Computed values

| Compound | Symmetry | Functional | Remark | Formation energy [eV per atom] |
|---|---|---|---|---|
| Mg2Ge2P3As | Pm | AM05 | doubtful: it includes the strain energy of another functional's geometry | -0.19 |
| Cs2N2F | C2/m | PET-MAD-S 1.6 (machine-learned potential) | - | -1.27 |
| Pb2SeS | P-4m2 | hybrid DFT (HSE06) | doubtful: it includes the strain energy of another functional's geometry | -0.37 |
| Ti2Rh | I4/mmm | DFT (r2SCAN) | - | -0.68 |
| Y3Pd2In7 | R-3m | DFT (r2SCAN) | - | -0.55 |
| Cu3Sn2Sb | P4/mmm | DFT (r2SCAN) | - | 0.34 |
| Ca2CdH6 | I4/mmm | DFT (PBEsol) | - | -0.30 |
| Ga2AlP2As | I4/mmm | BEEF-vdW | - | -0.05 |